Simulation summary

HfZrO4 (Pc), lanthanum-for-zirconium substitution paired with an yttrium-for-hafnium substitution, polar orthorhombic phase, Hf and Zr in alternate (001) planes, charge -1, spin 1/2, about C1 symmetry, nucleus: O with 1 Zr at 2.10 Å, 2 Hf at 2.12 to 2.28 Å and 1 La at 2.45 Å, 4.7 Å from the atom with the most spin by DFT-HSE06 (remark: this charge is never the stable one) -> ¹⁷O A_iso -3.09 MHz, uniaxial hyperfine constant b of the oxygen-17 nucleus (A∥ = a + 2b) -2.54 MHz, eQV_zz/h at the ¹⁷O nucleus -1.54 MHz, η_Q 0.79, spin-up minus spin-down electron count in the atom's Voronoi cell 0.014 electrons, site-projected net spin of p character (PAW sphere) 0.013 electrons
monoclinic ZrO2 (P2_1/c), niobium-for-zirconium substitution paired with a hydrogen interstitial defect, charge +1, spin 1/2, about C1 symmetry, nucleus: O with 1 Nb at 2.08 Å and 3 Zr at 2.17 to 2.27 Å, 2.08 Å from the atom with the most spin by r2SCAN on HSE06 geometries (remark: in a test radical the isotropic part was over 25% off the all-electron value) -> ¹⁷O A_iso -4.87 MHz, uniaxial hyperfine constant b of the oxygen-17 nucleus (A∥ = a + 2b) -6.57 MHz
MgO (Fm-3m), rhenium-for-magnesium substitution, charge +3, spin 1, about D4h symmetry, nucleus: O with 1 Re at 2.02 Å and 5 Mg at 2.16 to 2.26 Å, 2.02 Å from the atom with the most spin, mean of 2 alike by PBEsol on HSE06 geometries -> ¹⁷O A_iso -1.30 MHz, uniaxial hyperfine constant b of the oxygen-17 nucleus (A∥ = a + 2b) 5.14 MHz, eQV_zz/h at the ¹⁷O nucleus -3.16 MHz, spin-up minus spin-down electron count in the atom's Voronoi cell 0.134 electrons
monoclinic HfO2, sulfur-for-oxygen substitution paired with a fluorine interstitial defect, charge 0, spin 1/2, on the O site with 3 Hf at a mean 2.08 Å, about C1 symmetry, nucleus: O with 3 Hf at 2.06 to 2.12 Å, 2.48 Å from the atom with the most spin by r2SCAN on HSE06 geometries (remark: this charge is never the stable one; in a test radical the isotropic part was over 25% off the all-electron value) -> ¹⁷O A_iso -35.9 MHz, uniaxial hyperfine constant b of the oxygen-17 nucleus (A∥ = a + 2b) -18.1 MHz
beta-Ga2O3 (C2/m), iron-for-gallium substitution paired with a sulfur-for-oxygen substitution, charge +2, spin 5/2, on the O site with 3 Ga at a mean 1.91 Å and the Ga site with 6 O at a mean 2.00 Å, about C1 symmetry, nucleus: O with 2 Ga at 1.85 to 1.87 Å and 1 Fe at 1.94 Å, 1.94 Å from the atom with the most spin by r2SCAN on HSE06 geometries (remark: in a test radical the isotropic part was over 25% off the all-electron value) -> ¹⁷O A_iso -17.2 MHz, uniaxial hyperfine constant b of the oxygen-17 nucleus (A∥ = a + 2b) 1.85 MHz
argutite (GeO2), ruthenium-for-germanium substitution, charge 0, spin 1, about D2h symmetry, nucleus: O with 2 Ge at 1.86 to 1.90 Å and 1 Ru at 1.95 Å, 1.95 Å from the atom with the most spin, mean of 4 alike by DFT-HSE06 -> ¹⁷O A_iso -3.28 MHz, uniaxial hyperfine constant b of the oxygen-17 nucleus (A∥ = a + 2b) -7.21 MHz, eQV_zz/h at the ¹⁷O nucleus 6.54 MHz, η_Q 0.27, spin-up minus spin-down electron count in the atom's Voronoi cell 0.075 electrons, s-orbital spin population in the atom's PAW sphere 0.001 electrons
corundum (Al2O3), magnesium-for-aluminum substitution paired with a zinc-for-aluminum substitution, charge -1, spin 1/2, about C1 symmetry, nucleus: O with 3 Al at 1.82 to 1.96 Å and 1 Mg at 2.09 Å, 2.73 Å from the atom with the most spin by r2SCAN on HSE06 geometries (remark: HSE06, which gave the structure, may spread the hole too far; in a test radical the isotropic part was over 25% off the all-electron value) -> ¹⁷O A_iso -10.2 MHz, uniaxial hyperfine constant b of the oxygen-17 nucleus (A∥ = a + 2b) -11.5 MHz
alpha-quartz SiO2 (P3221), Ga on Si's site next to interstitial Cu, charge -1, spin 1/2, about C1 symmetry, nucleus: O with 2 Si at 1.60 to 1.64 Å, 3.24 Å from the atom with the most spin by r2SCAN on HSE06 geometries (remark: this charge is never the stable one; in a test radical the isotropic part was over 25% off the all-electron value) -> ¹⁷O A_iso -25.9 MHz, uniaxial hyperfine constant b of the oxygen-17 nucleus (A∥ = a + 2b) -5.14 MHz
bixbyite In2O3, hafnium-for-indium substitution paired with a zinc-for-indium substitution, charge +1, spin 1/2, on the In site with 6 O at a mean 2.19 Å and the In site with 6 O at a mean 2.19 Å, about C1 symmetry, nucleus: O with 1 Zn at 2.08 Å and 3 In at 2.24 to 2.43 Å, with the most spin by DD-PBE0 on HSE06 geometries (remark: a lower, rearranged state exists) -> ¹⁷O A_iso -45.2 MHz, uniaxial hyperfine constant b of the oxygen-17 nucleus (A∥ = a + 2b) -80.2 MHz, eQV_zz/h at the ¹⁷O nucleus -9.33 MHz, spin-up minus spin-down electron count in the atom's Voronoi cell 0.515 electrons
HfSiO4 (I41/amd), P on Si's site next to Y on Hf's site, charge -1, spin 1/2, about C1 symmetry, nucleus: O with 1 P at 1.58 Å, 1 Hf at 2.24 Å and 1 Y at 2.32 Å, 1.58 Å from the atom with the most spin by DD-PBE0 on HSE06 geometries (remark: this charge is never the stable one) -> ¹⁷O A_iso -8.21 MHz, uniaxial hyperfine constant b of the oxygen-17 nucleus (A∥ = a + 2b) -3.29 MHz, eQV_zz/h at the ¹⁷O nucleus -5.66 MHz, spin-up minus spin-down electron count in the atom's Voronoi cell 0.017 electrons